Calculated properties

DFT (r2SCAN) run on SrPdZnGa2 in No. 119 finished: states at the Fermi level per eV per atom of its element (Sr 4d) = 0.65, states at the Fermi level per eV per atom of its element (Pd 4d) = 0.29, states at the Fermi level per eV per atom of its element (Zn 3d) = 0.015, states at the Fermi level per eV per atom of its element (Ga 4s) = 0.061, states at the Fermi level per eV per atom of its element (Ga 4p) = 0.69
DFT (r2SCAN) run on CeCoGa in No. 12 finished: states at the Fermi level per eV per atom of its element (Ce 5d) = 0.40, states at the Fermi level per eV per atom of its element (Ce 4f) = 0.91, states at the Fermi level per eV per atom of its element (Co 3d) = 0.32, states at the Fermi level per eV per atom of its element (Ga 4s) = 0.016, states at the Fermi level per eV per atom of its element (Ga 4p) = 0.16
DFT (r2SCAN) run on MnZn2 in No. 191 finished: states at the Fermi level per eV per atom of its element (Mn 3d) = 0.46, states at the Fermi level per eV per atom of its element (Zn 3d) = 0.007
r2SCAN+rVV10 run on Y8BiSb3Te4 in No. 166 finished: states at the Fermi level per eV per atom of its element (Te 5p) = 0.075
DFT (r2SCAN) run on La4AuGe in Pnma finished: states at the Fermi level per eV per atom of its element (La 5d) = 0.75, states at the Fermi level per eV per atom of its element (La 4f) = 0.083, states at the Fermi level per eV per atom of its element (Au 5d) = 0.066, states at the Fermi level per eV per atom of its element (Ge 4s) = 0.017, states at the Fermi level per eV per atom of its element (Ge 4p) = 0.19
DFT (r2SCAN) run on ZrV4Mo5 in No. 123 finished: states at the Fermi level per eV per atom of its element (Zr 4d) = 0.67, states at the Fermi level per eV per atom of its element (V 3d) = 0.72, states at the Fermi level per eV per atom of its element (Mo 4d) = 0.71
r2SCAN+rVV10 run on Ca2CuZn in No. 160 finished: states at the Fermi level per eV per atom of its element (Ca 3d) = 0.53, states at the Fermi level per eV per atom of its element (Cu 3d) = 0.061, states at the Fermi level per eV per atom of its element (Zn 3d) = 0.006
DFT (r2SCAN) run on MgMnRh2 in No. 123 finished: states at the Fermi level per eV per atom of its element (Mn 3d) = 0.36, states at the Fermi level per eV per atom of its element (Rh 4d) = 0.70